Relaxed structures from a DFT study of these cases, among others:
- tricarbonyl(trimethylenemethane)ruthenium adsorbed on a full inhibitor layer of butylphosphonic acid (bound by BuPO3H2 → PC4H10O3* + H*; 2.8 per nm²) on wurtzite CoO(0001) with 5.7 bridging OH per nm² (a model of cobalt's native oxide)
- the reaction O-H* + Ru(tmm)(CO)3 → O-Ru(CO)3(tmm·H)* (Ru(tmm)(CO)3 = tricarbonyl(trimethylenemethane)ruthenium) at a full inhibitor layer of butylphosphonic acid (bound by BuPO3H2 → PC4H10O3* + H*; 2.8 per nm²) on wurtzite CoO(0001) with 5.7 bridging OH per nm² (a model of cobalt's native oxide)
- the reaction [C4H10O3P]* + Ru(tmm)(CO)3 → [C4H10O3P]Ru(tmm)(CO)2* + CO (Ru(tmm)(CO)3 = tricarbonyl(trimethylenemethane)ruthenium) at a full inhibitor layer of butylphosphonic acid (bound by BuPO3H2 → PC4H10O3* + H*; 2.8 per nm²) on wurtzite CoO(0001) with 5.7 bridging OH per nm² (a model of cobalt's native oxide)
- the reaction Ru(tmm)(CO)3 → Ru(tmm)(CO)2* + CO (Ru(tmm)(CO)3 = tricarbonyl(trimethylenemethane)ruthenium) at a full inhibitor layer of butylphosphonic acid (bound by BuPO3H2 → PC4H10O3* + H*; 2.8 per nm²) on wurtzite CoO(0001) with 5.7 bridging OH per nm² (a model of cobalt's native oxide)
- the reaction Ru(tmm)(CO)3 → C7H5O3Ru* + H* (by C-H scission, and then H2O leaves to the gas; Ru(tmm)(CO)3 = tricarbonyl(trimethylenemethane)ruthenium) at a full inhibitor layer of butylphosphonic acid (bound by BuPO3H2 → PC4H10O3* + H*; 2.8 per nm²) on wurtzite CoO(0001) with 5.7 bridging OH per nm² (a model of cobalt's native oxide)
- tricarbonyl(trimethylenemethane)ruthenium adsorbed on a full inhibitor layer of butylphosphonic acid (bound by BuPO3H2 → PC4H10O3* + H*; 2.8 per nm²), less one molecule per cell, on wurtzite CoO(0001) with 5.7 bridging OH per nm² (a model of cobalt's native oxide)
- the reaction O-H* + Ru(tmm)(CO)3 → O-Ru(CO)3(tmm·H)* (Ru(tmm)(CO)3 = tricarbonyl(trimethylenemethane)ruthenium) at a full inhibitor layer of butylphosphonic acid (bound by BuPO3H2 → PC4H10O3* + H*; 2.8 per nm²), less one molecule per cell, on wurtzite CoO(0001) with 5.7 bridging OH per nm² (a model of cobalt's native oxide)
- the reaction Ru(tmm)(CO)3 → Ru(tmm)(CO)2* + CO (Ru(tmm)(CO)3 = tricarbonyl(trimethylenemethane)ruthenium) at a full inhibitor layer of butylphosphonic acid (bound by BuPO3H2 → PC4H10O3* + H*; 2.8 per nm²), less one molecule per cell, on wurtzite CoO(0001) with 5.7 bridging OH per nm² (a model of cobalt's native oxide)

They can include metastable forms and reference structures, such as a clean host or a free molecule. Learned potentials proposed many of the starting structures, and made any amorphous part.

A slab (C23Co48H66O71P4Ru), relaxed in r2SCAN+rVV10 with the first 40 atoms held:
213
Lattice="12.7368 0 0 -6.3684 11.0304 0 0 0 30" pbc="T T F"
H 1.754 0.906 6
H 8.122 0.905 6.001
H 0.161 3.662 6
H 6.529 3.664 6.001
H -1.429 6.42 6.001
H 4.937 6.42 6
H -3.023 9.176 6.001
H 3.343 9.177 6.001
O 1.616 0.841 6.953
O 7.983 0.842 6.953
O 4.662 0.851 7.036
O 11.029 0.853 7.035
O 0.023 3.599 6.952
O 3.07 3.609 7.035
O 6.391 3.6 6.953
O 9.437 3.61 7.036
O -1.568 6.356 6.953
O 1.477 6.366 7.035
O 4.799 6.357 6.953
O 7.845 6.368 7.035
O -3.161 9.113 6.953
O -0.115 9.124 7.035
O 3.206 9.114 6.953
O 6.253 9.125 7.036
Co -0.131 1.685 7.573
Co 6.237 1.686 7.574
Co -1.722 4.443 7.574
Co 4.645 4.444 7.575
Co -3.314 7.199 7.574
Co 3.053 7.201 7.575
Co -4.906 9.958 7.574
Co 1.461 9.959 7.574
Co 3.227 1.888 7.74
Co 9.595 1.89 7.74
Co 1.635 4.645 7.739
Co 8.002 4.647 7.74
Co 0.044 7.403 7.741
Co 6.411 7.405 7.74
Co -1.549 10.16 7.74
Co 4.818 10.162 7.739
O 6.358 1.848 9.522
O -0.026 1.865 9.521
O -1.656 4.602 9.53
O -3.229 7.343 9.528
O 3.129 7.327 9.55
O -4.806 10.118 9.532
O 4.721 4.59 9.552
O 1.556 10.101 9.55
O 9.479 1.849 9.663
O 3.128 1.852 9.678
O 1.521 4.593 9.677
O 7.914 4.572 9.681
O -0.042 7.314 9.682
O 6.298 7.324 9.668
O -1.611 10.058 9.681
O 4.72 10.071 9.677
Co 1.514 0.911 10.23
Co 4.764 0.922 10.173
Co 11.112 0.941 10.184
Co 6.297 3.662 10.245
Co -3.255 9.157 10.223
Co 7.901 0.9 10.263
Co -0.102 3.689 10.28
Co 3.122 3.714 10.315
Co 9.538 3.693 10.344
Co -1.667 6.409 10.273
Co 4.693 6.411 10.275
Co 7.925 6.434 10.268
Co 3.106 9.14 10.253
Co 0.004 9.151 10.318
Co 6.357 9.179 10.255
Co 1.554 6.426 10.363
O 4.747 0.91 12.111
O 11.059 0.923 12.111
O 1.567 0.872 12.197
O 7.954 0.887 12.217
O 6.292 3.591 12.211
O -0.116 3.665 12.199
O -1.688 6.428 12.203
O 4.777 6.4 12.244
O 7.864 6.446 12.203
O -3.225 9.144 12.188
O 3.171 9.109 12.241
O 6.362 9.159 12.203
O 3.056 3.718 12.277
O 9.485 3.684 12.271
O 1.559 6.45 12.296
O -0.004 9.135 12.285
Co -0.044 1.839 12.701
Co -1.625 10.101 12.711
Co 4.753 10.117 12.716
Co 3.155 1.84 12.757
Co 6.339 1.775 12.848
Co 4.719 4.543 12.799
Co -4.794 10.08 12.846
Co 1.604 10.084 12.795
Co 7.835 4.604 12.909
Co -3.248 7.32 12.855
Co 3.164 7.285 12.921
Co 6.329 7.354 12.949
Co 9.556 1.84 12.976
Co -1.702 4.612 13.099
Co 1.454 4.597 13.102
Co -0.1 7.294 13.061
O -0.116 5.481 14.077
O 8.1 2.858 14.338
O 5.293 10.36 14.609
O -0.213 1.73 14.667
O 3.591 1.722 14.704
O -1.862 10.389 14.716
O 6.099 1.288 14.839
H 8.827 3.349 14.798
O 5.005 4.693 14.81
O 7.583 5.457 14.791
O 3.372 6.888 14.842
O -4.481 9.902 14.838
O 1.736 10.536 14.82
H 8.888 0.147 14.92
O 10.053 1.215 14.884
O 1.697 3.595 14.935
O 9.97 4.668 14.883
O -3.27 7.157 14.874
O -0.736 8.002 14.947
O 6.239 7.991 14.91
H 7.313 0.075 14.996
H 7.484 2.491 14.995
H 0.939 2.973 15.038
H 2.489 3.027 15.041
H 5.941 4.929 15.018
H -0.126 5.457 15.037
H 4.466 5.481 15.048
H 5.812 8.896 14.966
H -0.967 8.955 14.996
H -3.506 9.936 14.969
H -1.614 7.567 15.086
P 11.487 0.741 15.216
P 4.687 0.807 15.245
H -4.781 9.044 15.183
P 8.989 5.763 15.346
H 5.844 7.45 15.618
H 2.413 9.353 15.842
H 0.914 7.103 16.215
P 3.214 7.334 16.3
O 3.078 8.903 16.412
H 1.683 5.571 16.597
H 9.036 3.523 16.932
C 1.666 6.633 16.862
C 11.746 0.612 16.975
C 4.539 0.741 17.024
C 8.947 5.677 17.138
O 4.44 6.934 17.092
H 6.211 10.944 17.083
H 3.563 0.286 17.232
H 0.2 2.392 17.227
H 10.868 0.124 17.403
H 4.483 1.774 17.369
H -0.605 10.019 17.409
H 7.496 4.124 17.536
H -2.789 5.948 17.49
H 8.247 6.419 17.53
H 6.608 0.52 17.602
H -1.492 2.616 17.632
C 8.582 4.259 17.605
C -0.658 1.91 17.708
C 5.651 0.015 17.778
O 3.245 4.061 17.823
C 4.372 4.07 17.777
O -5.039 9.177 17.901
H -0.815 7.094 17.954
H -0.335 5.421 18.183
C 6.701 8.688 18.238
C 1.281 6.831 18.324
C -0.175 6.44 18.56
H 1.437 7.874 18.618
H 9.016 1.774 18.739
C 9.063 3.929 19.012
H 10.154 4.015 19.035
H 1.934 6.234 18.965
Ru 5.232 7.829 19.01
C 4.045 9.273 19.133
H 0.473 0.884 19.208
C -0.324 1.635 19.172
H 6.185 5.134 19.332
C -1.016 11.022 19.275
C 8.639 2.53 19.434
H 0.966 3.36 19.446
O 3.365 10.173 19.385
H -1.933 10.446 19.442
H 7.548 2.449 19.452
H 5.132 1.014 19.605
H 11.546 1.182 19.662
H 8.684 4.66 19.728
C 6.442 6.09 19.77
H 0.394 9.452 19.76
C 0.112 2.88 19.932
H 7.497 6.314 19.858
H 7.39 0.039 20.011
H -0.692 3.615 19.982
C -0.591 6.515 20.021
H 3.83 5.563 20.085
C 0.126 10.454 20.1
H -1.628 6.201 20.159
H 9.008 2.273 20.429
H -0.499 7.532 20.408
C 4.164 6.505 20.501
H 0.037 5.869 20.639
C 5.559 6.701 20.708
H 0.401 2.64 20.957
C 5.923 8.053 21.043
H 3.46 7.021 21.142
H 6.976 8.295 21.138
H -0.138 10.39 21.157
H 5.26 8.624 21.682

A slab (C22Co48H66O70P4Ru), relaxed in r2SCAN+rVV10 with the first 40 atoms held:
211
Lattice="12.7368 0 0 -6.3684 11.0304 0 0 0 30" pbc="T T F"
H 1.754 0.906 6
H 8.122 0.905 6.001
H 0.161 3.662 6
H 6.529 3.664 6.001
H -1.429 6.42 6.001
H 4.937 6.42 6
H -3.023 9.176 6.001
H 3.343 9.177 6.001
O 1.616 0.841 6.953
O 7.983 0.842 6.953
O 4.662 0.851 7.036
O 11.029 0.853 7.035
O 0.023 3.599 6.952
O 3.07 3.609 7.035
O 6.391 3.6 6.953
O 9.437 3.61 7.036
O -1.568 6.356 6.953
O 1.477 6.366 7.035
O 4.799 6.357 6.953
O 7.845 6.368 7.035
O -3.161 9.113 6.953
O -0.115 9.124 7.035
O 3.206 9.114 6.953
O 6.253 9.125 7.036
Co -0.131 1.685 7.573
Co 6.237 1.686 7.574
Co -1.722 4.443 7.574
Co 4.645 4.444 7.575
Co -3.314 7.199 7.574
Co 3.053 7.201 7.575
Co -4.906 9.958 7.574
Co 1.461 9.959 7.574
Co 3.227 1.888 7.74
Co 9.595 1.89 7.74
Co 1.635 4.645 7.739
Co 8.002 4.647 7.74
Co 0.044 7.403 7.741
Co 6.411 7.405 7.74
Co -1.549 10.16 7.74
Co 4.818 10.162 7.739
O -0.016 1.846 9.524
O 6.358 1.855 9.53
O -1.646 4.598 9.532
O -3.231 7.337 9.531
O 3.129 7.33 9.538
O -4.788 10.111 9.531
O 1.538 10.109 9.549
O 4.719 4.58 9.555
O 3.134 1.841 9.682
O 9.488 1.84 9.664
O 1.524 4.557 9.671
O 7.906 4.558 9.683
O -0.049 7.333 9.676
O 6.293 7.313 9.669
O -1.597 10.05 9.683
O 4.733 10.076 9.673
Co 1.523 0.899 10.245
Co 4.771 0.91 10.176
Co 11.119 0.94 10.2
Co -3.238 9.153 10.23
Co 3.101 9.154 10.215
Co 6.369 9.175 10.237
Co 7.903 0.902 10.268
Co -0.1 3.666 10.285
Co 3.128 3.699 10.331
Co 6.289 3.663 10.278
Co 9.54 3.687 10.334
Co -1.658 6.409 10.27
Co 1.543 6.407 10.305
Co 4.683 6.399 10.262
Co 7.924 6.42 10.26
Co 0.007 9.153 10.363
O 4.756 0.889 12.117
O 11.08 0.93 12.129
O 1.586 0.844 12.215
O 7.978 0.908 12.225
O -0.114 3.609 12.206
O -1.66 6.446 12.197
O 1.521 6.373 12.218
O 4.726 6.404 12.24
O 7.854 6.425 12.2
O -3.181 9.15 12.197
O 3.181 9.138 12.184
O 6.388 9.162 12.184
O 6.261 3.633 12.253
O 3.08 3.706 12.295
O 9.495 3.686 12.26
O 0.038 9.14 12.333
Co 4.766 10.11 12.684
Co -0.018 1.804 12.762
Co 3.168 1.825 12.757
Co 6.344 1.791 12.803
Co -3.246 7.309 12.803
Co 3.102 7.291 12.807
Co -1.587 10.096 12.773
Co 1.644 10.11 12.837
Co 4.691 4.586 12.903
Co 7.854 4.59 12.928
Co 6.309 7.347 12.897
Co -4.767 10.05 12.86
Co 9.59 1.85 12.997
Co -1.685 4.618 13.056
Co 1.457 4.563 13.086
Co -0.047 7.276 13.11
O -0.104 5.447 14.059
O 8.165 2.85 14.35
O 2.436 7.444 14.631
O 5.226 10.295 14.597
O -0.101 1.594 14.74
O 3.605 1.776 14.711
O 6.121 1.362 14.802
O -2.709 4.732 14.848
O 7.612 5.404 14.834
O -3.339 7.198 14.831
O 6.063 7.893 14.833
O -1.84 10.457 14.787
O 10.135 1.255 14.942
H 8.858 3.329 14.858
O 5.052 4.745 14.905
H 5.781 8.851 14.888
O -4.455 9.798 14.86
O 1.787 10.632 14.856
H 7.365 0.181 14.997
H 8.949 0.236 14.952
H 7.49 2.487 14.952
H 2.509 3.037 15.049
O 1.711 3.604 14.962
H -0.142 5.362 15.014
H -1.713 7.612 15.049
O -0.802 7.992 14.952
H -0.959 8.954 15.042
H -3.502 10.02 14.987
H 0.967 2.971 15.083
H 6.009 4.958 15.056
H -4.509 8.856 15.107
P 11.529 0.662 15.252
P 4.722 0.892 15.26
P 9.017 5.78 15.332
H 5.449 7.414 15.429
H 4.56 5.401 15.451
H 2.269 9.539 16.028
P 2.711 7.435 16.119
H 0.524 6.673 16.259
O 4.069 6.804 16.449
O 2.7 8.916 16.667
C 1.37 6.565 16.941
C 11.776 0.386 17.007
C 4.666 0.93 17.05
H 1.638 5.505 16.973
C 9.074 5.741 17.125
H 6.165 10.628 17.057
H 10.053 3.822 17.196
H 4.596 1.983 17.344
H 8.312 3.733 17.318
H 3.728 0.453 17.353
H 6.79 0.749 17.397
H 0.414 2.002 17.382
H -2.807 6.344 17.448
H -0.435 10.246 17.43
H 4.485 10.985 17.411
H 5.23 4.192 17.515
H 8.178 6.224 17.513
C 5.863 0.267 17.733
C 9.186 4.309 17.65
C -0.496 1.586 17.827
H -1.245 2.384 17.796
O 7.393 8.561 17.954
C 6.459 7.891 18.093
H 0.506 8.084 18.178
C 5.719 4.737 18.316
H -0.883 5.979 18.321
C 0.953 7.095 18.31
H 6.791 4.633 18.385
Ru 4.955 6.857 18.507
H 3.059 4.701 18.587
C -0.04 6.168 18.996
H 1.822 7.234 18.955
H 9.678 2.101 19.225
C 9.29 4.237 19.171
H 0.434 5.195 19.163
H 0.546 0.412 19.289
C 5.78 0.362 19.253
C -0.221 1.194 19.276
C 4.121 8.362 19.253
C 3.593 5.25 19.355
H 5.708 1.42 19.533
H 7.991 2.541 19.486
H -2.452 4.577 19.473
C 4.99 5.037 19.502
H 7.914 0.138 19.586
H 8.583 4.941 19.623
H -1.519 10.924 19.593
H 11.617 0.74 19.706
H 1.131 2.831 19.727
C 9.022 2.835 19.698
O 3.682 9.266 19.818
H 0.644 9.674 19.751
C 0.605 10.747 19.943
C 0.222 2.374 20.129
H -0.552 3.146 20.158
H 3.015 5.56 20.217
H -1.068 7.682 20.161
C -0.542 6.737 20.316
C 5.641 5.997 20.364
H 6.718 5.949 20.468
H 9.171 2.768 20.777
H -1.229 6.054 20.821
H 0.291 6.932 20.995
H 0.566 10.889 21.024
H 0.429 2.071 21.156
H 5.11 6.338 21.245

A slab (C23Co48H64O70P4Ru), relaxed in r2SCAN+rVV10 with the first 40 atoms held:
210
Lattice="12.7368 0 0 -6.3684 11.0304 0 0 0 30" pbc="T T F"
H 1.754 0.906 6
H 8.122 0.905 6.001
H 0.161 3.662 6
H 6.529 3.664 6.001
H -1.429 6.42 6.001
H 4.937 6.42 6
H -3.023 9.176 6.001
H 3.343 9.177 6.001
O 1.616 0.841 6.953
O 7.983 0.842 6.953
O 4.662 0.851 7.036
O 11.029 0.853 7.035
O 0.023 3.599 6.952
O 3.07 3.609 7.035
O 6.391 3.6 6.953
O 9.437 3.61 7.036
O -1.568 6.356 6.953
O 1.477 6.366 7.035
O 4.799 6.357 6.953
O 7.845 6.368 7.035
O -3.161 9.113 6.953
O -0.115 9.124 7.035
O 3.206 9.114 6.953
O 6.253 9.125 7.036
Co -0.131 1.685 7.573
Co 6.237 1.686 7.574
Co -1.722 4.443 7.574
Co 4.645 4.444 7.575
Co -3.314 7.199 7.574
Co 3.053 7.201 7.575
Co -4.906 9.958 7.574
Co 1.461 9.959 7.574
Co 3.227 1.888 7.74
Co 9.595 1.89 7.74
Co 1.635 4.645 7.739
Co 8.002 4.647 7.74
Co 0.044 7.403 7.741
Co 6.411 7.405 7.74
Co -1.549 10.16 7.74
Co 4.818 10.162 7.739
O 6.336 1.85 9.527
O -1.627 4.565 9.544
O -3.18 7.365 9.512
O 1.583 10.11 9.526
O -4.812 10.186 9.525
O -0.044 1.874 9.55
O 4.711 4.552 9.555
O 3.101 7.313 9.555
O 9.484 1.837 9.665
O 3.073 1.863 9.68
O 7.92 4.531 9.665
O 1.537 4.576 9.708
O 0.025 7.298 9.687
O 6.28 7.312 9.671
O -1.629 10.098 9.658
O 4.677 10.088 9.661
Co 7.956 6.411 10.15
Co 7.891 0.9 10.244
Co 11.108 0.938 10.237
Co 4.717 0.957 10.179
Co -1.621 6.395 10.2
Co 4.655 6.375 10.248
Co -3.267 9.198 10.18
Co -0.001 9.179 10.206
Co 6.34 9.218 10.15
Co 1.484 0.95 10.334
Co -0.072 3.674 10.346
Co 6.294 3.659 10.28
Co 9.537 3.671 10.341
Co 3.099 9.124 10.276
Co 3.131 3.692 10.393
Co 1.588 6.384 10.445
O 4.633 0.937 12.105
O -1.556 6.404 12.149
O 7.964 6.391 12.075
O -3.251 9.192 12.123
O -0.047 9.205 12.145
O 6.342 9.208 12.087
O 7.897 0.858 12.191
O 11.04 0.909 12.159
O 6.357 3.653 12.238
O 4.681 6.334 12.215
O 3.159 9.06 12.239
O 1.474 0.965 12.325
O -0.053 3.697 12.325
O 9.54 3.661 12.281
O 3.088 3.699 12.358
O 1.591 6.353 12.425
Co 6.324 7.32 12.523
Co 6.276 1.787 12.721
Co -3.177 7.337 12.659
Co -1.657 10.123 12.729
Co 0.007 7.37 12.806
Co -4.832 10.116 12.784
Co 1.573 10.057 12.778
Co 4.732 10.074 12.751
Co -0.159 1.863 12.942
Co 3.117 1.856 12.949
Co 4.739 4.529 12.941
Co 9.468 1.824 12.962
Co -1.635 4.624 12.97
Co 7.935 4.618 12.967
Co 3.203 7.267 13.091
Co 1.498 4.523 13.274
O 8.087 2.97 14.47
O 6.448 7.502 14.477
O -3.025 7.455 14.645
O 9.587 0.829 14.705
O 6.188 1.337 14.66
O -0.416 7.906 14.7
H 6.932 8.315 14.743
O -4.678 9.649 14.735
O -1.636 10.301 14.69
O 5.193 10.297 14.674
O 3.668 1.554 14.833
O -0.801 1.748 14.827
H 7.439 2.312 14.836
O 5.273 4.441 14.847
O -2.217 5.072 14.801
O 8.054 5.549 14.793
H 7.007 6.739 14.789
H -1.393 7.79 14.822
O 1.621 9.793 14.807
H -0.262 8.853 14.87
H -3.824 9.228 14.939
H 6.224 4.331 14.995
O 3.368 7.768 14.996
H 2.254 9.047 14.993
H 2.125 10.623 15.009
P 11.006 0.594 15.248
P 4.9 0.706 15.216
H 8.732 3.186 15.158
C 1.805 4.192 15.206
P -3.298 6.047 15.254
H -4.811 10.502 15.314
H 2.633 3.491 15.358
H 4.966 5.159 15.537
H 0.695 1.302 15.626
H 2.259 1.21 15.667
H -0.217 5.845 15.71
H 5.295 9.195 15.786
O 1.436 0.761 15.976
C 1.69 5.051 16.32
P 4.091 7.5 16.343
C 0.467 5.782 16.54
O 4.641 6.125 16.541
O 5.239 8.565 16.557
O 10.188 3.368 16.901
C 10.893 0.466 17.05
C 5.052 0.616 17.004
C -3.377 6.285 17.045
C -1.413 3.489 17.052
H 6.105 0.39 17.207
H 8.983 1.495 17.163
H 7.217 6.062 17.219
H 0.424 6.61 17.236
H -3.391 7.369 17.203
H -1.993 9.616 17.22
H 4.859 1.615 17.408
H 2.618 8.986 17.417
H 4.934 10.533 17.354
H -3.266 10.809 17.448
H 2.494 10.808 17.396
H 11.562 1.22 17.462
Ru 0.402 3.845 17.525
H 3.224 4.043 17.48
H 8.107 4.582 17.51
H -2.454 5.913 17.496
C 9.485 0.647 17.629
C 2.383 4.723 17.55
H 2.065 7.344 17.583
C 2.948 7.97 17.646
C 8.119 5.662 17.693
C -2.215 10.596 17.661
C 0.989 2.186 18.328
H 2.492 5.479 18.316
O 1.361 1.306 18.962
C 3.547 7.92 19.049
C 9.519 0.856 19.137
H 4.375 8.634 19.123
C -0.038 4.598 19.169
C 8.041 5.923 19.191
H 3.982 6.932 19.23
C -2.021 10.528 19.171
H 7.648 1.941 19.258
H 5.899 5.646 19.27
H 10.153 1.721 19.36
H 8.035 7.004 19.364
H -2.585 8.453 19.436
H -0.963 10.347 19.391
H 7.486 0.208 19.524
H 4.101 0.471 19.609
H -3.93 9.591 19.584
H 3.63 11.025 19.617
C 8.128 1.071 19.715
H 6.817 4.208 19.71
H 8.939 5.537 19.687
C 6.791 5.298 19.796
C -2.871 9.44 19.809
H 2.023 9.177 19.898
H 1.711 7.462 20.067
C 2.504 8.217 20.12
O -0.294 5.12 20.161
H 8.155 1.231 20.794
H 6.686 5.545 20.853
H -2.757 9.427 20.894
C 3.096 8.249 21.521
H 3.858 9.029 21.607
H 3.572 7.297 21.764
H 2.333 8.443 22.276

A slab (C19Co48H55O68P3Ru), relaxed in r2SCAN+rVV10 with the first 40 atoms held:
194
Lattice="12.7368 0 0 -6.3684 11.0304 0 0 0 27.5" pbc="T T F"
H 1.754 0.906 6
H 8.122 0.905 6.001
H 0.161 3.662 6
H 6.529 3.664 6.001
H -1.429 6.42 6.001
H 4.937 6.42 6
H -3.023 9.176 6.001
H 3.343 9.177 6.001
O 1.616 0.841 6.953
O 7.983 0.842 6.953
O 4.662 0.851 7.036
O 11.029 0.853 7.035
O 0.023 3.599 6.952
O 3.07 3.609 7.035
O 6.391 3.6 6.953
O 9.437 3.61 7.036
O -1.568 6.356 6.953
O 1.477 6.366 7.035
O 4.799 6.357 6.953
O 7.845 6.368 7.035
O -3.161 9.113 6.953
O -0.115 9.124 7.035
O 3.206 9.114 6.953
O 6.253 9.125 7.036
Co -0.131 1.685 7.573
Co 6.237 1.686 7.574
Co -1.722 4.443 7.574
Co 4.645 4.444 7.574
Co -3.314 7.199 7.574
Co 3.053 7.201 7.574
Co -4.906 9.958 7.574
Co 1.461 9.959 7.574
Co 3.227 1.888 7.74
Co 9.595 1.89 7.74
Co 1.635 4.645 7.739
Co 8.002 4.647 7.74
Co 0.044 7.403 7.741
Co 6.411 7.405 7.739
Co -1.549 10.16 7.74
Co 4.818 10.162 7.739
O 6.361 1.831 9.524
O -0.001 1.859 9.532
O 4.729 4.52 9.525
O -1.614 4.596 9.531
O -3.217 7.334 9.534
O 3.105 7.348 9.528
O -4.802 10.116 9.544
O 1.542 10.103 9.545
O 3.13 1.829 9.684
O 9.506 1.845 9.67
O 1.537 4.598 9.696
O 7.91 4.581 9.686
O -0.013 7.302 9.693
O 6.297 7.366 9.659
O -1.615 10.053 9.679
O 4.722 10.08 9.671
Co 4.682 6.378 10.115
Co 4.766 0.909 10.195
Co 7.913 0.895 10.242
Co 11.144 0.935 10.208
Co 7.913 6.454 10.248
Co -3.25 9.153 10.235
Co 3.105 9.156 10.237
Co 1.523 0.9 10.281
Co 6.305 3.637 10.256
Co -0.072 3.674 10.319
Co 3.129 3.687 10.33
Co 9.557 3.706 10.299
Co -1.644 6.404 10.273
Co -0.005 9.144 10.316
Co 6.35 9.214 10.287
Co 1.58 6.424 10.413
O 4.74 6.232 12.021
O 4.778 0.899 12.133
O 11.094 0.909 12.134
O 7.986 0.894 12.206
O -0.092 3.604 12.246
O 6.339 3.572 12.227
O 9.508 3.733 12.241
O -1.669 6.419 12.205
O 7.786 6.506 12.193
O -3.203 9.119 12.201
O 3.155 9.142 12.204
O 6.333 9.23 12.248
O 1.596 0.849 12.26
O 3.07 3.678 12.291
O -0.031 9.125 12.281
O 1.675 6.479 12.36
Co -0.03 1.791 12.819
Co 3.19 1.812 12.808
Co 9.553 1.896 12.833
Co 4.734 4.488 12.825
Co 7.888 4.638 12.765
Co -3.267 7.275 12.811
Co 6.169 7.365 12.783
Co -1.632 10.101 12.774
Co 1.573 10.074 12.784
Co 4.712 10.131 12.843
Co 6.387 1.761 12.855
Co 3.321 7.312 12.851
Co -4.768 10.046 12.878
Co -1.64 4.621 13.127
Co 1.498 4.582 13.106
Co -0.064 7.297 13.07
O -0.019 5.514 14.06
O 4.798 7.555 14.228
O 3.727 1.851 14.739
O 7.734 5.005 14.703
O 6.223 1.33 14.796
O -0.259 1.43 14.762
O 9.941 1.748 14.751
O 5.092 4.975 14.778
H 4.945 5.959 14.799
O -3.52 7.08 14.806
H 4.792 8.314 14.828
O 1.734 10.249 14.809
O 4.517 10.45 14.809
O -1.853 10.486 14.767
O 1.626 3.467 14.901
H 6.068 4.889 14.939
O -0.899 7.974 14.916
O -4.44 9.645 14.86
O -2.487 4.785 14.953
H -0.095 5.494 15.019
H -1.776 7.548 15.048
H -4.296 8.678 14.99
H -1.074 8.931 15.033
H -3.54 10.019 15.015
H 2.698 10.34 15.002
H 7.667 0.058 15.061
H 0.876 2.86 15.072
H 2.436 2.939 15.072
P 4.813 0.902 15.259
P 11.121 0.893 15.252
P 9.025 5.603 15.311
H 2.491 6.069 15.529
H 1.345 7.516 15.628
H 8.807 2.322 16.086
C 2.17 6.96 16.058
H 7.307 2.297 16.209
O 8.101 2.357 16.758
C 3.103 7.641 16.901
C 4.797 0.887 17.049
C 11.081 0.946 17.041
H 10.768 3.09 17.034
H 6.776 6.338 16.986
C 8.817 5.642 17.084
H 4.409 5.916 17.053
H 6.814 0.189 17.295
H 10.085 0.594 17.334
H 1.745 9.282 17.297
H -0.762 9.931 17.255
H 11.81 0.226 17.422
H 3.778 0.644 17.37
H 4.996 1.913 17.376
H 8.641 4.598 17.364
H 7.945 7.591 17.365
H -0.349 2.599 17.493
H -2.969 5.955 17.522
C 11.329 2.346 17.61
C 7.683 6.547 17.565
C 4.045 6.797 17.567
C -0.554 10.936 17.638
C 2.545 8.681 17.71
O 2.017 3.541 18.112
C 1.924 4.681 18.174
Ru 1.929 6.594 18.259
C 0.051 6.953 18.338
H 4.707 7.233 18.304
O -1.058 7.242 18.358
H 3.175 9.156 18.453
H 5.843 4.855 18.79
C 10.93 2.434 19.079
H -2.018 4.589 19.146
C 7.382 6.361 19.052
H 9.858 2.22 19.157
H 7.429 4.183 19.156
C -0.55 10.905 19.166
H 7.183 1.544 19.372
C 6.753 5.011 19.377
H 6.713 7.163 19.383
H 0.144 10.12 19.486
H -1.539 10.605 19.529
H 11.447 1.65 19.644
H 5.494 1.986 19.605
H 8.308 6.488 19.624
C -1.506 3.794 19.692
H -0.436 4.012 19.667
C 6.232 1.202 19.79
C 2.282 6.727 20.133
H 6.477 4.946 20.432
H -1.83 3.845 20.733
H 6.344 1.112 20.871
O 2.529 6.83 21.245
